Simulation summary

Compound & System & Method & Remark & Result \\
\hline
elementary step CH₃CH₂CH₂* + * → CH₃CH₂CH* + H* on Ru(101̄5) & - & RPBE//rev-vdW-DF2 & not checked against measurements & Δ_rE for separately adsorbed species -0.18 eV \\
the sublimation Zn4(C6H10NO2)4(Me)4(s) → Zn4(C6H10NO2)4(Me)4(g) (C6H10NO2 has SMILES O=C([O-])N1CCCCC1) & molecular crystal, space group P42/n, 2 formula units per primitive cell & PBE0-D4//rev-vdW-DF2 & the same calculation in rev-vdW-DF2 missed its lab check on differences between like compounds & static-lattice sublimation energy 176.5 kJ/mol; latent heat of sublimation at 298 K, estimated by subtracting 2RT from the static energy 171.5 kJ/mol; D4 dispersion contribution to the static sublimation energy 183.0 kJ/mol \\
gas-phase dissociative electron attachment e⁻ + AlCl2(hfac) → AlCl(hfac) + Cl⁻ & hfac: hexafluoroacetylacetonato & ωB97M-V//ωB97X-D3(BJ) & not checked against measurements & 0 K thermochemical threshold energy 0.92 eV \\
gas-phase dissociation Ru(allyl)I(CO)3⁻ (rearranged) → RuI(CO)3 + allyl⁻ & - & ωB97M-V//ωB97X-D3(BJ) & not checked against measurements & dissociation energy D_0 3.19 eV \\
clean α-Al₂O₃(0001) surface & ordered monolayer of the alcohol C8H18O (R-OH → RO* + H*, R = octyl, H* on a surface anion), Γ = 2.56 molecules nm⁻², 1/cell & rev-vdW-DF2 & this kind of calculation missed its lab check; such tilts were far too large & inclination of the molecular tails to the surface normal 63 deg \\
clean W(110) surface & reaction HfCl4 → HfCl3* + Cl* at a full inhibitor layer of ethanethiol (bound by EtSH → C2H5S* + ½ H2; 6.1 per nm²), less one molecule per cell,, 1.48 nm² slab cell, gas phase at 10 Pa & transition-state theory on optB88-vdW//r2SCAN+rVV10 & not checked against measurements; from a constrained structure, not a true saddle; the top may be a constrained point on the way into the layer; with estimated vibrations & k_B T² d ln k/dT for the reaction from the adsorbed state at 250 °C 0.30 eV; log k (base 10, k in s⁻¹) for the surface reaction from the adsorbed state at 250 °C 9.3; log10 of the reverse rate constant in s⁻¹ at 250 °C 4.0; log10 of the forward rate per site in s⁻¹ at 250 °C, ignoring the reverse reaction 0.5 \\
GaAs (space group F-43m) doped with 6.9×10²⁰ cm⁻³ Mg occupying 3.12% of the Ga sublattice & periodic dopants in the neutral charge state, lattice vectors of the r2SCAN-relaxed undoped host, spin-orbit effects omitted & LAK on r2SCAN geometries & not checked against measurements & L-valley energy relative to the conduction band minimum in the undoped host 0.269 eV; doping-induced shift of the L valley relative to the conduction band edge 0.012 eV \\
Si3N4 on Si(001) & Si atom (bonded to 4 N at 1.71 to 1.81 Å; 2.4 Å from the defect's centre; 1.6 Å into the amorphous Si3N4 from the interface) at interstitial H (charge +1; 1.5 Å into the amorphous Si3N4 from the interface) in a stack & r2SCAN ΔSCF on HSE06 geometries & atoms' shifts narrowly missed their lab check; one small model of the interface; the frozen core made Si's shifts 12% too large in test molecules; includes this model's interface dipole & Si 2p core-level shift relative to the mean binding energy inside defect-free Si 3.58 eV \\